DFT results

HgSnGeO5 (C2/c) by DFT-r2SCAN => volume 13.4 Å³ per atom